Calculated properties

crystal  space group  case  theory  result
beta-molybdenum disilicide  P6_222, no. 180  Ir atom occupying a Mo lattice site (Ir_Mo), 1 of 9 replaced  hybrid DFT (HSE06)  theoretical HOMO-LUMO gap 0.000 eV
CaZn2Bi2 (11-20)  P-3m1, no. 164  9.1-Å-thick slab  PBEsol+D3(BJ)  theoretical band gap 0.53 eV